Computed values

compound; symmetry; case; functional; remark; result
SiO2(101) (α-cristobalite, 4.9 single silanols/nm²); -; "band of the twist of CH2 bonded to two C (mixed with the wag of CH2 bonded to two C; the higher in wavenumber of 2 such; one mode per cell) at the reacting site after the step Ru(chd)(CO)3 → Ru(chd)(CO)2* + CO (chd = 1,3-cyclohexadiene), slab model with a cell area of 1.6 nm²"; r²SCAN+rVV10; the product may have lower forms; assigned motion's contribution to the vibrational band 41 %
a-InGaZnO (In:Ga:Zn = 4:1:1); -; "O atom (bonded to 3 In; 2.83 Å from the defect) at an O vacancy (charge +2; the missing O was bonded to 2 In and 1 Ga; nearest metals In at 2.5 Å, Ga at 2.6 Å, In at 2.6 Å, In at 3.2 Å and In at 3.5 Å)"; DFT (r2SCAN); "such values missed their lab check; a learned potential made the glass"; "¹⁷O C_Q 4.71 MHz; quadrupolar asymmetry 0.63"
Mo(acac)3/(CH3)3CNH2 thermal ALD process for Mo on Mo(110); -; doses: 10 Pa for 2 s then 100 Pa for 10 s, with 5 s purges, acac: acetylacetonate; a mean-field microkinetic model on rev-vdW-DF2 (worse than guessing on published processes); "this model missed its lab check; the precursor already loosens a ligand as it lands; the model has no sink for the precursor's carbon, so any that stays limits growth; no growth of Mo, with solid MoC favoured; that may be false, as this functional puts deposition too far uphill"; net areal density of Mo atoms added per cycle at 400 °C 0.00 atoms/nm²
GeCl4 + CH3SH → GeCl3SCH3 + HCl (gas-phase protonolysis); -; -; CCSD(T)//ωB97X-D3(BJ); -; 298 K reaction enthalpy 3.8 kJ/mol
bare (111)-oriented rhodium surface; -; W atom (bonded to 6 Cl, and to Rh of the surface) of intact adsorbed WCl6, surface coverage 1.01 nm⁻²; PBEsol ΔSCF on r²SCAN+rVV10 geometries; "not checked against measurements; at best metastable, as a reacted form is lower; less sure for a transition metal in a compound"; EB(W 4f7/2) + Φ(adsorbate-free surface) − EB(W 4f7/2 of W bonded to 6 Cl in gas-phase WCl6) -4.91 eV
protonolysis reaction TaI5 + (CH3)2NNH2 → Ta(CH3N(CH3)NH)I4 + HI in the gas phase; -; -; ωB97X-D3(BJ); -; "molar entropy of the transition structure for elementary step 2 of 2 on the singlet PES relative to the separated reactants (298 K, 1 bar) -187.2 J/(mol K); ΔZPE‡ relative to separated reactants (singlet path, step 2 of 2) -9.2 kJ/mol"
TiSi2; Cmcm; Sn incorporated on the Ti sublattice (SnTi); optB86b-vdW on r²SCAN geometries; not checked against measurements; solution energy of Sn relative to bulk Sn and bulk Ti 5.96 eV
the reaction SiH3CH3* → SiH2CH3* + H* on Si-terminated MnP-type RhSi(011) (axes b < a < c) precovered with 4.4 CH2CHCH2 per nm²; -; 1.58 nm² cell; rev-vdW-DF2; "the barrier may be too high, as the path starts above the reactants' lowest state; the saddle is mainly another motion than the bond's breaking"; "Si-H bond length in the transition state (breaking bond) 1.59 Å; imaginary frequency of the transition state (magnitude, rigid slab) 59 cm-1; net Bader charge of the adsorbate at the transition state 0.03 e; E_ZPE(TS) − E_ZPE(IS) 0.00 eV"
Pt2Si; I4/mmm; freestanding (101) thin film (t = 0.33 nm), [010] transport at 300 K, 3 atomic layers, two Pt-terminated surfaces with an as-cut outer Pt–Si interlayer distance of 0.82 Å; PBEsol on rescaled r²SCAN geometries; not checked against measurements; "width-normalized ballistic conductance 3.74 G₀/nm; G_ballistic/A 0.883 ×10¹⁵ S/m²; ballistic G/A as a fraction of the bulk value 1.77; conductivity ratio σ/σ_bulk assuming equal, constant relaxation times 1.33"
NiCl2 on NiSi2(111) with Si termination and an I precoverage of 6.1 per nm²; -; periodic surface cell of 1.15 square nanometres; optB88-vdW//rev-vdW-DF2; "the same calculation in rev-vdW-DF2 missed its lab check on clean surfaces; a bond is so stretched that an adsorbate may be little more than its pieces; it may split as it lands"; adsorption energy penalty vs. the clean surface (positive = weaker binding) 0.25 eV
gaseous Ru(CO)3(thf); -; name: tricarbonyl(tetrahydrofuran)ruthenium; binary-encounter-Bethe (BEB) theory on G0W0 levels//ωB97X-D3(BJ); not checked against measurements; "maximum total electron-impact ionization cross section 28.6 Å²; peak position of the electron-impact ionization cross section 82 eV"
WSe2; P6_3/mmc; 2H phase, stretched in the [10-10] direction, transverse and shear stresses relaxed; r²SCAN+rVV10; on a k-mesh that may miss the band edges; "theoretical band gap at 27.5% tensile strain 0.46 eV; theoretical band gap at 30% tensile strain 0.42 eV; theoretical band gap at 32.5% tensile strain 0.34 eV"
the reaction SiH2I2* → SiHI2* + H* on Si-terminated CoSi2(111) precovered with 3.4 acac per nm²; -; 1.49 nm² cell, acac: acetylacetonate; harmonic transition-state theory on rev-vdW-DF2; "this method missed its lab check on clean surfaces' barriers; the layer has a lower arrangement that the search missed; the surface itself rearranges; counts from the reactant's rearranged layer; the top may be too high, as its layer is in a higher form than the reactant's"; log10 of the reactive sticking probability at 300 °C, assuming no blocking by the layer -12.3
decomposition of adsorbed SiH2I2 to adsorbed SiH2I and adsorbed I on silicon-terminated tetragonal WSi2(112) with 5.6 preadsorbed iodine atoms per square nanometer; -; periodic surface cell of 1.24 square nanometres; harmonic transition-state theory on optB88-vdW//rev-vdW-DF2; "the same calculation in rev-vdW-DF2 missed its lab check on clean surfaces' barriers; the layer has a lower arrangement that the search missed; the surface itself rearranges; the layer rearranges into a higher form than its reference, and a lower one may exist; may include a further rebuilding of the surface"; log10 of the reactive sticking probability at 300 °C, assuming no blocking by the layer -16.4
zinc-blende SiGe; F-43m; Se on Si's site, an ordered alloy, charge +1, spin 1/2, about Td symmetry, nucleus: Se with 4 Ge at 2.59 to 2.60 Å, part of the defect, 2.59 Å from the atom with the most spin; hybrid DFT (HSE06); "the isotropic part lacks core polarization; in a test radical the isotropic part was over 25% off the all-electron value"; "Fermi contact hyperfine parameter a of ⁷⁷Se 2095 MHz; ⁷⁷Se anisotropic HFCC A_dip (A∥ = A_iso + 2A_dip) 0.00 MHz"
a-InGaZnO4 with OH (reconstructed) + 5.2 HF nm⁻²; -; recoil ejection of Zn(OH2) from the surface, outward-normal kick to the whole Zn(OH2) group, 2 Zn-O and 2 Zn-F bonds to the surface, Zn 2.09 Å below the highest atom, 1.16 nm² cell, 0 K; DFT (r2SCAN); "not checked against measurements; a learned potential made the glass"; energy cost of removing a neutral Zn(OH2) group with both fragment and surface held rigid 10.11 eV